Task: estimate the ωB97M-V//ωB97X-D3(BJ) result for gaseous Se(OiPr)2 (name: diisopropoxoselenium) (remark: not checked against measurements; spin-contaminated).
Answer: anion vertical electron detachment energy (VEDE) 2.84 eV